First-principles data

crystal	symmetry	case	theory	remark	result	lab value
Ti2GaAl	Cmmm	-	MACE-MPA-0 (machine-learned potential)	-	lowest optical phonon at the zone centre (negative if imaginary) 121.7 cm⁻¹	-
InBN2	P3m1, trigonal	-	PBE	-	volume 10.7 Å³/atom	-
ordered AlP0.2As0.4Sb0.4	Cm, monoclinic	-1.2% uniaxial strain along [001]	r²SCAN	-	hole mass (harmonic mean over directions) 0.345 m_e	-
Sn7Ge3Pb2	P3m1	-	MACE-MPA-0 (machine-learned potential)	-	formation energy 0.10 eV/atom	-
TaNbRu5Pt	Pmm2	-2% biaxial strain in the (001) plane	MACE-MPA-0 (machine-learned potential)	-	energy relative to the unstrained cell 15.92 meV/atom; mean in-plane stress, positive in tension -8.697 GPa	-
Ti3NiSi4	Pm, monoclinic	+1.5% uniaxial strain along [001]	PBE	-	longest distance from Ti to its first shell of neighbours 3.286 Å; mean transverse strain -0.522 %	-
KAg2PS4	I-42m, tetragonal	+3% biaxial strain in the (100) plane, other dimensions held	B3LYP	-	calculated smallest direct gap 3.273 eV	-
MgHfTa2O8	C2, monoclinic	+0.5% uniaxial strain along [001]	SevenNet-l3i5 (machine-learned potential)	-	energy relative to the unstrained cell 0.253 meV/atom; uniaxial stress, positive in tension 1.369 GPa	-
Pb2SiC2	R3m, rhombohedral	-	r²SCAN	-	calculated band gap 0.00 eV	-
AlV	P4/mmm, tetragonal	-	LDA	-	density of states within about 0.2 eV of the Fermi level 0.710 states/eV per atom; mean Fermi velocity 3.637 10⁵ m/s	-
VTa3Si4	Pmm2, orthorhombic	-	PBE	-	formation energy -0.28 eV/atom	-
CrTi6C4Al	P-6m2, hexagonal	-	PET-OMat-S (machine-learned potential)	-	lowest optical phonon at the zone centre (negative if imaginary) 63.35 cm⁻¹	-
L12 FeCu3	-	-	optB88-vdW	not the ground state	formation energy 0.23 eV/atom	-
ordered Ga0.5Al0.5P	P3m1, trigonal	-1.2% biaxial strain in the (11-20) plane	LDA	-	volume 19.5 Å³/atom	-
Sr3Hf2ZrO9	P4/mmm, tetragonal	-	SevenNet-0 (machine-learned potential)	-	formation energy -3.34 eV/atom	-
CoGa3	P42/mnm, tetragonal	-2% uniaxial strain along [100]	PBE	-	density of states within about 0.4 eV of the Fermi level 0.391 states/eV per atom; energy relative to the unstrained cell 3.392 meV/atom; uniaxial stress, positive in tension -3.353 GPa	-
V2Sn2S7Se	P3m1	+1% uniaxial strain along [11-20]	PET-OMat-S+D3(BJ) (machine-learned potential)	-	volume 20.2 Å³/atom	-
Al3PAsSb	P3m1, trigonal	+2% uniaxial strain along [11-20]	GW (G0W0 from PBE)	-	calculated band gap 0.96 eV	-
TaCo	P-6m2, hexagonal	-	PBEsol	-	volume 14.1 Å³/atom	-
AlB2-type YB2	P6/mmm, hexagonal	-	PBE	-	density 5.063 g/cm³; mean distance to the nearest neighbour 2.171 Å; lattice constant a 3.295 Å; lattice constant c 3.856 Å; mean distance from the Y site to its 12 nearest neighbours 2.708 Å	density 5.07 g/cm³ (AlB2 type, X-ray density), a = 3.298 Å (AlB2 type)
TaWS2Se2	-	isolated sheet, +0.5% biaxial strain in its plane	PW91	-	calculated band gap 0.00 eV	-
B3Al2Sb5	C2	-	PBE+D3(BJ)	-	electron effective mass 0.30 m_e	-
Ag5CuSn2	Immm	+1.6% biaxial strain in the (010) plane	PBE	-	lattice constant a 3.671 Å; lattice constant b 4.253 Å; lattice constant c 20.87 Å; density 8.566 g/cm³; mean distance to the nearest neighbour 2.837 Å; shortest distance from Sn to its first shell of neighbours 3.038 Å	-
Ag2CoSn	Fm-3m, cubic	-	LDA	-	density of states within about 0.2 eV of the Fermi level 1.028 states/eV per atom; mean Fermi velocity 3.111 10⁵ m/s; spin polarisation near the Fermi level -57.37 %; largest spin moment on one atom 0.994 μB	-
CaTiO3	Pm-3m, cubic	on the lattice of SrTiO3	optB88-vdW	-	shear modulus (Hill average) 95.49 GPa; Young's modulus (Hill average) 236.6 GPa; elastic constant C11 286.0 GPa; elastic constant C12 83.40 GPa; elastic constant C44 91.80 GPa	CaTiO3 (perovskite, Pnma): shear modulus 104 GPa (isotropic aggregate value)
Ba2FeTaO6	P4/mmm, tetragonal	-	PBE	-	magnetic moment 0.41 μB/atom	-
ordered Hg0.5Mg0.5Se0.5Te0.5	R3m, rhombohedral	+2.25% shear strain between [11-20] and [0001]	PBEsol	-	lowest optical phonon at the zone centre (negative if imaginary) 29.43 cm⁻¹	-
ordered Cd0.5Hg0.5Se0.5Te0.5	Pmm2, orthorhombic	-	PET-OMat-S (machine-learned potential)	-	volume 33.5 Å³/atom	-
RhNiCuAl3	Cmcm, orthorhombic	-	LDA	-	volume 12.6 Å³/atom	-
ordered GeS0.5Se0.5	Pmn21, orthorhombic	-	optB88-vdW	without LO-TO splitting	highest zone-center phonon 287 cm-1	-
LuNbO4	P21, monoclinic	-	MACE-MPA-0 (machine-learned potential)	-	lowest optical phonon at the zone centre (negative if imaginary) 108.7 cm⁻¹	-
ordered Sc0.25Al0.25In0.5N	P2/m, monoclinic	+1% biaxial strain in the (001) plane	PET-OMAD-S (machine-learned potential)	-	energy relative to the unstrained cell 2.824 meV/atom; mean in-plane stress, positive in tension 4.042 GPa	-